Calculated properties

At the r²SCAN+rVV10 level, the 119Sn Mössbauer spectrum of cubic Ba₆OSSn₂ (space group Fm3̄m, no. 225) shows an isomer shift against CaSnO3 or SnO2 (Sn) of 1.90 mm/s and a quadrupole splitting (Sn) of 0.00 mm/s.

According to DFT-r2SCAN, the 119Sn Mössbauer spectrum of orthorhombic AgGa₂SnSr (space group Imm2, no. 44) has an isomer shift against CaSnO3 or SnO2 (Sn) of 1.91 mm/s, a quadrupole splitting (Sn) of 0.51 mm/s, a field gradient Vzz (Sn) of -6.16 ×10²¹ V/m² and a field gradient's asymmetry (Sn) of 0.07.

According to r²SCAN+rVV10, the 119Sn Mössbauer spectrum of orthorhombic LiPaSe₄Sn (space group Imma, no. 74) has an isomer shift against CaSnO3 or SnO2 (Sn) of 3.77 mm/s, a quadrupole splitting (Sn) of -0.25 mm/s, a field gradient Vzz (Sn) of 2.94 ×10²¹ V/m² and a field gradient's asymmetry (Sn) of 0.16.

According to r²SCAN+rVV10, the 119Sn Mössbauer spectrum of trigonal Br₆InRbSn (space group P312, no. 149) has an isomer shift against CaSnO3 or SnO2 (Sn) of 4.28 mm/s, a quadrupole splitting (Sn) of -0.12 mm/s, a field gradient Vzz (Sn) of 1.41 ×10²¹ V/m² and a field gradient's asymmetry (Sn) of 0.00.

At the DFT-r2SCAN level, the 119Sn Mössbauer spectrum of orthorhombic NSn₂Ti₄ (space group Pbam, no. 55) shows an isomer shift against CaSnO3 or SnO2 (Sn) of 1.79 mm/s, a quadrupole splitting (Sn) of 1.56 mm/s, a field gradient Vzz (Sn) of -18.1 ×10²¹ V/m² and a field gradient's asymmetry (Sn) of 0.50.

At the r²SCAN+rVV10 level, the 119Sn Mössbauer spectrum of trigonal Br₆InSnV (space group P312, no. 149) shows an isomer shift against CaSnO3 or SnO2 (Sn) of 3.48 mm/s, a quadrupole splitting (Sn) of -0.16 mm/s, a field gradient Vzz (Sn) of 1.94 ×10²¹ V/m² and a field gradient's asymmetry (Sn) of 0.01.

According to DFT-r2SCAN, the 119Sn Mössbauer spectrum of tetragonal SnTi₂ (space group I4/mmm, no. 139) has an isomer shift against CaSnO3 or SnO2 (Sn) of 1.67 mm/s, a quadrupole splitting (Sn) of 0.59 mm/s, a field gradient Vzz (Sn) of -6.93 ×10²¹ V/m² and a field gradient's asymmetry (Sn) of 0.40.

According to r²SCAN+rVV10, the 119Sn Mössbauer spectrum of orthorhombic SnS (stannous sulfide) (space group Cmc2₁, no. 36) has an isomer shift against CaSnO3 or SnO2 (Sn) of 3.26 mm/s, a quadrupole splitting (Sn) of 1.23 mm/s, a field gradient Vzz (Sn) of -14.9 ×10²¹ V/m² and a field gradient's asymmetry (Sn) of 0.06.

At the DFT-r2SCAN level, the 119Sn Mössbauer spectrum of Sc4AuSnO (space group Cmcm) shows an isomer shift against CaSnO3 or SnO2 (Sn) of 1.77 mm/s, a quadrupole splitting (Sn) of 0.35 mm/s, a field gradient Vzz (Sn) of -4.18 ×10²¹ V/m² and a field gradient's asymmetry (Sn) of 0.15.

According to DFT-r2SCAN, the 119Sn Mössbauer spectrum of ErPt2Sn (space group P63/mmc) has an isomer shift against CaSnO3 or SnO2 (Sn) of 1.48 mm/s, a quadrupole splitting (Sn) of -1.46 mm/s, a field gradient Vzz (Sn) of 17.6 ×10²¹ V/m² and a field gradient's asymmetry (Sn) of 0.00.

According to DFT-r2SCAN, the 119Sn Mössbauer spectrum of rhombohedral Ag₂BaCa₂Sn₂ (space group R3̄m, no. 166) has an isomer shift against CaSnO3 or SnO2 (Sn) of 1.76 mm/s, a quadrupole splitting (Sn) of 0.15 mm/s, a field gradient Vzz (Sn) of -1.78 ×10²¹ V/m² and a field gradient's asymmetry (Sn) of 0.00.

At the r²SCAN+rVV10 level, the 119Sn Mössbauer spectrum of orthorhombic AgLa₂Se₅Sn (space group Cmc2₁, no. 36) shows an isomer shift against CaSnO3 or SnO2 (Sn) of 2.94 mm/s, a quadrupole splitting (Sn) of 0.41 mm/s, a field gradient Vzz (Sn) of -4.91 ×10²¹ V/m² and a field gradient's asymmetry (Sn) of 0.03.

According to DFT-r2SCAN, the 119Sn Mössbauer spectrum of tetragonal CuNb₂Sn (space group P4/mmm, no. 123) has an isomer shift against CaSnO3 or SnO2 (Sn) of 1.46 mm/s, a quadrupole splitting (Sn) of 1.08 mm/s, a field gradient Vzz (Sn) of -13.0 ×10²¹ V/m² and a field gradient's asymmetry (Sn) of 0.00.

According to r²SCAN+rVV10, the 119Sn Mössbauer spectrum of orthorhombic Br₄K₂Sn (space group P2₁2₁2, no. 18) has an isomer shift against CaSnO3 or SnO2 (Sn) of 4.24 mm/s, a quadrupole splitting (Sn) of 0.47 mm/s, a field gradient Vzz (Sn) of -5.39 ×10²¹ V/m² and a field gradient's asymmetry (Sn) of 0.61.

According to DFT-r2SCAN, the 119Sn Mössbauer spectrum of tetragonal AgAlBaSn₂ (space group I4̄m2, no. 119) has an isomer shift against CaSnO3 or SnO2 (Sn) of 1.89 mm/s, a quadrupole splitting (Sn) of 1.08 mm/s, a field gradient Vzz (Sn) of 11.4 ×10²¹ V/m² and a field gradient's asymmetry (Sn) of 0.98.

According to DFT-r2SCAN, the 119Sn Mössbauer spectrum of orthorhombic Pd₅RhSn₂ (space group Pbam, no. 55) has an isomer shift against CaSnO3 or SnO2 (Sn) of 1.64 mm/s, a quadrupole splitting (Sn) of -0.15 mm/s, a field gradient Vzz (Sn) of 1.84 ×10²¹ V/m² and a field gradient's asymmetry (Sn) of 0.11.

According to DFT-r2SCAN, the 119Sn Mössbauer spectrum of cubic CSc₆Sn₂ (space group Fm3̄m, no. 225) has an isomer shift against CaSnO3 or SnO2 (Sn) of 1.58 mm/s and a quadrupole splitting (Sn) of 0.00 mm/s.

At the r²SCAN+rVV10 level, the 119Sn Mössbauer spectrum of triclinic RbS₂SeSn (space group P1̄, no. 2) shows an isomer shift against CaSnO3 or SnO2 (Sn) of 1.34 mm/s, a quadrupole splitting (Sn) of 0.48 mm/s, a field gradient Vzz (Sn) of -5.64 ×10²¹ V/m² and a field gradient's asymmetry (Sn) of 0.39.

At the DFT-r2SCAN level, the 119Sn Mössbauer spectrum of rhombohedral AlMn₂Pd₄Sn (space group R3̄m, no. 166) shows an isomer shift against CaSnO3 or SnO2 (Sn) of 1.38 mm/s, a quadrupole splitting (Sn) of 0.05 mm/s, a field gradient Vzz (Sn) of -0.55 ×10²¹ V/m² and a field gradient's asymmetry (Sn) of 0.00.

At the DFT-r2SCAN level, the 119Sn Mössbauer spectrum of orthorhombic BaCaO₆Sn₂ (space group Pmc2₁, no. 26) shows an isomer shift against CaSnO3 or SnO2 (Sn) of 0.08 mm/s, a quadrupole splitting (Sn) of -0.10 mm/s, a field gradient Vzz (Sn) of 1.16 ×10²¹ V/m² and a field gradient's asymmetry (Sn) of 0.32.

According to DFT-r2SCAN, the 119Sn Mössbauer spectrum of cubic HSnTi₃ (space group Pm3̄m, no. 221) has an isomer shift against CaSnO3 or SnO2 (Sn) of 1.43 mm/s, a quadrupole splitting (Sn) of -0.06 mm/s, a field gradient Vzz (Sn) of 0.78 ×10²¹ V/m² and a field gradient's asymmetry (Sn) of 0.00.

According to DFT-r2SCAN, the 119Sn Mössbauer spectrum of triclinic Mg₂O₆SnV (space group P1, no. 1) has an isomer shift against CaSnO3 or SnO2 (Sn) of 0.22 mm/s, a quadrupole splitting (Sn) of -0.61 mm/s, a field gradient Vzz (Sn) of 7.33 ×10²¹ V/m² and a field gradient's asymmetry (Sn) of 0.25.

At the DFT-r2SCAN level, the 119Sn Mössbauer spectrum of Sc3NiGa3Sn2 (space group P-62m) shows an isomer shift against CaSnO3 or SnO2 (Sn) of 1.81 mm/s, a quadrupole splitting (Sn) of 1.15 mm/s, a field gradient Vzz (Sn) of -13.9 ×10²¹ V/m² and a field gradient's asymmetry (Sn) of 0.00.

At the r²SCAN+rVV10 level, the 119Sn Mössbauer spectrum of tetragonal In₃SnTe₄ (space group I4/mmm, no. 139) shows an isomer shift against CaSnO3 or SnO2 (Sn) of 3.35 mm/s, a quadrupole splitting (Sn) of 0.09 mm/s, a field gradient Vzz (Sn) of -1.10 ×10²¹ V/m² and a field gradient's asymmetry (Sn) of 0.00.

At the DFT-r2SCAN level, the 119Sn Mössbauer spectrum of tetragonal Mn₂Pt₉Sn (space group P4/mmm, no. 123) shows an isomer shift against CaSnO3 or SnO2 (Sn) of 1.39 mm/s, a quadrupole splitting (Sn) of -0.13 mm/s, a field gradient Vzz (Sn) of 1.62 ×10²¹ V/m² and a field gradient's asymmetry (Sn) of 0.00.

At the r²SCAN+rVV10 level, the 119Sn Mössbauer spectrum of monoclinic AcRbSe₃Sn (space group P2₁/m, no. 11) shows an isomer shift against CaSnO3 or SnO2 (Sn) of 2.89 mm/s, a quadrupole splitting (Sn) of 0.98 mm/s, a field gradient Vzz (Sn) of -11.8 ×10²¹ V/m² and a field gradient's asymmetry (Sn) of 0.09.

At the DFT-r2SCAN level, the 119Sn Mössbauer spectrum of monoclinic RuSiSnY₂ (space group C2/m, no. 12) shows an isomer shift against CaSnO3 or SnO2 (Sn) of 1.79 mm/s, a quadrupole splitting (Sn) of -1.22 mm/s, a field gradient Vzz (Sn) of 14.7 ×10²¹ V/m² and a field gradient's asymmetry (Sn) of 0.15.

At the DFT-r2SCAN level, the 119Sn Mössbauer spectrum of tetragonal AsPd₆Sn (space group P4/mmm, no. 123) shows an isomer shift against CaSnO3 or SnO2 (Sn) of 1.68 mm/s, a quadrupole splitting (Sn) of 0.02 mm/s, a field gradient Vzz (Sn) of -0.28 ×10²¹ V/m² and a field gradient's asymmetry (Sn) of 0.00.

At the r²SCAN+rVV10 level, the 119Sn Mössbauer spectrum of trigonal Br₆Ge₂Sn (space group P3̄m1, no. 164) shows an isomer shift against CaSnO3 or SnO2 (Sn) of 4.26 mm/s, a quadrupole splitting (Sn) of 0.00 mm/s, a field gradient Vzz (Sn) of 0.012 ×10²¹ V/m² and a field gradient's asymmetry (Sn) of 0.00.

At the DFT-r2SCAN level, the 119Sn Mössbauer spectrum of rhombohedral InRh₃Se₂Sn (space group R3̄m, no. 166) shows an isomer shift against CaSnO3 or SnO2 (Sn) of 2.10 mm/s, a quadrupole splitting (Sn) of 2.28 mm/s, a field gradient Vzz (Sn) of -27.5 ×10²¹ V/m² and a field gradient's asymmetry (Sn) of 0.00.

According to DFT-r2SCAN, the 119Sn Mössbauer spectrum of monoclinic Ag₂SnSr₂ (space group C2/c, no. 15) has an isomer shift against CaSnO3 or SnO2 (Sn) of 1.80 mm/s, a quadrupole splitting (Sn) of -0.31 mm/s, a field gradient Vzz (Sn) of 3.68 ×10²¹ V/m² and a field gradient's asymmetry (Sn) of 0.33.

At the DFT-r2SCAN level, the 119Sn Mössbauer spectrum of hexagonal AuHf₆Sn₂ (space group P6̄2m, no. 189) shows an isomer shift against CaSnO3 or SnO2 (Sn) of 1.62 mm/s, a quadrupole splitting (Sn) of -0.79 mm/s, a field gradient Vzz (Sn) of 9.51 ×10²¹ V/m² and a field gradient's asymmetry (Sn) of 0.00.